First-principles data

## amorphous SiO2 with 4.1 Si-CH3 per nm², etch step (*O)3Si(CH3) + HF(g) + HF(g) → (*O)2SiF(CH3) + *OH + HF(g) (HF breaking the Si-O back bond, with a second HF as the proton's relay), at the Si that starts bonded to O at 1.62, O at 1.64, O at 1.67 and C at 1.85 Å, whose 1.62 Å bond breaks, 1.45 nm² cell
r2SCAN+rVV10 results
remark: one patch of a glass that a learned potential made; one site of one small amorphous model
highest occupied level of the slab (before the step, relative to vacuum): -7.25 eV
lowest unoccupied level of the slab (before the step, relative to vacuum): -1.11 eV

## Si(100)-(2×1), with one OH and one H on each dimer, and every OH on the same side of the row, 1.18 nm² cell
HSE06//r2SCAN+rVV10 results
highest occupied level of the slab (relative to vacuum): -5.19 eV
lowest unoccupied level of the slab (relative to vacuum): -3.41 eV